With HSE06 hybrid DFT, we obtain for the Y–Ta complex (Y_Hf–Ta_Hf) in monoclinic HfO2 (charge +1, spin 1/2, about C1 symmetry, nucleus: Hf with 7 O at 2.06 to 2.18 Å, 2.15 Å from the atom with the most spin) (remark: the isotropic part lacks core polarization) a hafnium-177 hyperfine interaction tensor eigenvalue closest to zero of -16.4 MHz, a principal component of A(¹⁷⁷Hf) with the second-largest magnitude of -17.9 MHz and a principal component of A(¹⁷⁷Hf) with the largest absolute value of -19.3 MHz.